- ordered GaTe0.25Se0.25S0.5 [No. 8], nanosheet, 2 layers: r2SCAN+D3(BJ) (remark: doubtful) CBM effective mass 0.27 m_e
- Zn, (0001)-cut slab, about 7 Å thick: MS2 D(E) averaged from about 0.2 eV below to about 0.2 eV above EF 0.190 states/eV per atom
- Al2Ta3Ti3C4 [No. 156]: PET-OMAD-S (machine-learned potential) B0 174 GPa
- TaSi2, (0001)-cut slab, about 9 Å thick: PBEsol E_vac − EF 4.25 eV